| Compound | Symmetry | System | Theory | Remark | Result |
|---|---|---|---|---|---|
| free pair of neutral titanium and molybdenum atoms | - | lowest-energy electronic state found | scalar-relativistic r2SCAN | - | energy of the HOMO with the atoms 1.2 Å apart -3.64 eV; energy of the HOMO with the atoms 1.3 Å apart -3.01 eV; energy of the HOMO with the atoms 1.4 Å apart -2.62 eV; energy of the HOMO with the atoms 1.5 Å apart -2.39 eV; energy of the HOMO with the atoms 1.6 Å apart -3.52 eV; energy of the HOMO with the atoms 1.8 Å apart -3.91 eV |
| free pair of neutral bromine and barium atoms | - | lowest-energy electronic state found | scalar-relativistic r2SCAN | - | energy of the HOMO with the atoms 0.3 Å apart -3.26 eV; energy of the HOMO with the atoms 0.35 Å apart -2.52 eV; energy of the HOMO with the atoms 0.4 Å apart -2.37 eV; energy of the HOMO with the atoms 0.45 Å apart -3.36 eV; energy of the HOMO with the atoms 0.5 Å apart -4.30 eV; energy of the HOMO with the atoms 0.6 Å apart -3.16 eV |
| ruthenium | #194 | B diffusing interstitially | RPBE on rescaled r2SCAN geometries | the same calculation in r2SCAN missed its lab check on diffusivities | activation barrier for 3D migration neglecting zero-point vibrational energy 1.90 eV; energy barrier to diffusion in 3D with zero-point vibrational energy from r2SCAN 1.86 eV |
| the gas-phase ion-pair formation e⁻ + GeHEt → GeEt⁺ + H⁻ + e⁻ | - | - | PBE0-D3(BJ)//ωB97X-D3(BJ) | not checked against measurements | thermodynamic threshold (T = 0 K) 9.03 eV |
| gas-phase reaction Ti(NMe2)3(OPh) → Ti(NMe2)3 + OPh | - | - | r2SCAN-D4//PBE0-D3(BJ) | not checked against measurements | enthalpy of bond dissociation at 298 K 384.0 kJ/mol |
| polar Pca2₁ phase of ZrO₂ with 6.25 cat.% Al and compensating vacancies on 1.56% of O sites | - | biaxially strained (+2%) (111) film, one Zr₃₀Al₂O₆₃ special quasi-random supercell, monodomain state, direction 1 the long axis and direction 3 the polar axis, with P measured from fluorite | r2SCAN+rVV10 | not checked against measurements; the polar phase is strongly distorted | stiffness matrix element C11 246 GPa; stiffness matrix element C22 336 GPa; stiffness matrix element C33 369 GPa; stiffness matrix element C23 111 GPa; stiffness matrix element C13 68 GPa; stiffness matrix element C12 73 GPa |
| a Ge vacancy near the interface of pseudomorphic Si0.75Ge0.25 on Si(001) | - | 4.9 Å into the Si0.75Ge0.25 from interface 1, at a site bonded to 1 Ge + 3 Si | DFT (r2SCAN) | one site in one model; the same calculation in HSE06 missed its lab check | effective Hubbard correlation energy U of the defect at charge +1 0.05 eV; effective Hubbard correlation energy U of the defect at charge 0 0.51 eV; effective Hubbard correlation energy U of the defect at charge -1 0.22 eV |
| amorphous In-Ga-Zn oxide (In:Ga:Zn = 2:1:1) | - | Ga atom (bonded to 4 O; to 5 O without the defect; 2.44 Å from the defect) at an O vacancy (charge 0; the missing O was bonded to 2 In, 1 Ga and 1 Zn; nearest metals Zn at 1.4 Å, In at 2.3 Å, In at 2.4 Å, Ga at 2.4 Å and Zn at 3.5 Å) | DFT (r2SCAN) | not checked against measurements; a learned potential made the glass; it may ionize in a larger cell; with the core hole its sign may differ | Ga 1s binding energy shift in the initial-state approximation, relative to the Ga mean in the pristine film 0.40 eV; Ga 1s binding energy shift without final-state effects, relative to the same atom in the absence of the defect 0.37 eV |
| tantalum | #229 | (3 3 -2) facet, non-reconstructed, misoriented from the (110) plane | DFT-PBEsol | not checked against measurements | vacuum work function 4.03 eV |
| surface reaction CH₃CH₂C(C)O(ads) + O(ads) → CH₃CHC(C)O(ads) + OH(ads) on Mo(321) | - | - | rev-vdW-DF2 | this method missed its lab check | E_a relative to separately adsorbed reactants 1.31 eV |
| Ru-site Ti in amorphous Ru₇₀Ta₃₀ | - | site average | RPBE on r2SCAN geometries | not checked against measurements; a learned potential made the glass; only 2 sites gave a value; sites were chosen for an easy hop of the host's atom | vacancy binding energy, E_b, with a neighbouring Ru vacancy (positive if attractive) 0.26 eV; jump barrier into an adjacent ruthenium vacancy 0.20 eV |
| bare Cu(111) substrate | - | ordered monolayer of the thiol C2H6S (R-SH → RS* + ½ H2, R = ethyl), molecules packed at 4.55 per nm², 1 to a cell | rev-vdW-DF2 | this kind of calculation missed its lab check; without the metal adatoms that real thiolates bind; such changes were mostly too negative | work function change upon coating -1.28 eV |